TiFe₂Pt₈ (C2/m) | r²SCAN | magnetisation μ0M 0.56 T | spin polarization at the Fermi level -11 %
sillenite Bi₁₂CoO₂₀ | r²SCAN+U | magnetisation μ0M 0.11 T